First-principles data

gaseous Fe(dmae)2 (dmae: 2-dimethylaminoethoxo) was studied in ωB97M-V//PBE0-D3(BJ) (remark: a ground state's spin is unsure), where its energy of the triplet relative to the quintet equals 13.0 kJ/mol and its energy of the broken-symmetry singlet relative to the quintet equals 64.7 kJ/mol.

Within r²SCAN-D4//PBE0-D3(BJ), gaseous Fe(hfac)2 (hfac: hexafluoroacetylacetonato) is found to have an energy of the triplet relative to the quintet of 47.2 kJ/mol.